First-principles data

| Formula | Case | Theory | Remark | Molecular adsorption energy, E(surface + molecule) − E(surface) − E(molecule) [eV] |
|---|---|---|---|---|
| F/NH-terminated amorphous Si3N4 (4.3 F nm⁻², 4.3 NH nm⁻²) | tetrakis(dimethylamido)hafnium adsorbed, simulation cell cross-section 1.16 nm² | rev-vdW-DF2//r2SCAN+rVV10 | not checked against measurements; one patch of a glass that a learned potential made; the slab has a lower form | -1.18 |
| bare Mo(110) | bis(ethylbenzene)molybdenum adsorbed, 1.12 nm² cell | RPBE//r2SCAN+rVV10 | not checked against measurements; a structure isn't fully relaxed; crowded by its periodic images; the adsorbed molecule has a nearly broken bond | -0.07 |
| W(110) (clean surface) | HfCl4 adsorbed on a full inhibitor layer of iodoethane (bound by EtI → C2H4* + I* + ½ H2; 2.7 per nm²), simulation cell cross-section 1.48 nm² | r2SCAN+rVV10 | not checked against measurements | -0.56 |
| bare C54 TiSi2(001) surface | tricarbonyl(trimethylenemethane)ruthenium adsorbed on a full inhibitor layer of acetic acid (bound by AcOH → C2H3O2* + H*; 3.2 per nm²), less one molecule per cell,, simulation cell cross-section 1.57 nm² | optB88-vdW//r2SCAN+rVV10 | not checked against measurements; its electronic state is in doubt; the slab has a lower form | -0.85 |
| OH-terminated amorphous SiO2 (4.1 OH nm⁻²) | tricarbonyl(trimethylenemethane)ruthenium adsorbed on a full inhibitor layer of trimethoxy(phenyl)silane (bound by SiPh(OMe)3 + H* → SiC8H11O2* + CH4O; 2.1 per nm²), simulation cell cross-section 1.45 nm² | rev-vdW-DF2//r2SCAN+rVV10 | not checked against measurements; one patch of a glass that a learned potential made; the slab has a lower form | -0.58 |
| Ru(0001) (clean surface) | hexamethyldisilazane adsorbed, simulation cell cross-section 1.01 nm² | optB88-vdW//r2SCAN+rVV10 | not checked against measurements | -0.88 |
| pristine (100) surface of TiN | MoO2Cl2 adsorbed on a full inhibitor layer of ethanol (bound by EtOH → C2H5O* + ½ H2; 6.7 per nm²), less one molecule per cell,, simulation cell cross-section 1.78 nm² | r2SCAN+rVV10 | not checked against measurements | -4.07 |
| Pt(111) (clean surface) | tricarbonyl(trimethylenemethane)ruthenium adsorbed on a full inhibitor layer of bis(dimethylamino)dimethylsilane (bound by SiMe2(NMe2)2 → SiC6H17N2* + ½ H2; 1.2 per nm²), simulation cell cross-section 1.67 nm² | r2SCAN+rVV10 | not checked against measurements | -2.28 |
| Cu(111) (clean surface) | HfI4 adsorbed on a full inhibitor layer of 3-hexyne (bound by hexyne → C6H9* + ½ H2; 2.7 per nm²), simulation cell cross-section 1.48 nm² | rev-vdW-DF2//r2SCAN+rVV10 | not checked against measurements; the inhibitors move aside, over an unknown barrier | -1.05 |
| amorphous Al2O3 with 7.2 OH per nm², carrying the product of Ru(dmbd)(CO)3 → Ru(dmbd)(CO)2* + CO | H2 adsorbed, 1.11 nm² cell | rev-vdW-DF2//r2SCAN+rVV10 | not checked against measurements; one patch of a glass that a learned potential made; the slab has a lower form | -0.11 |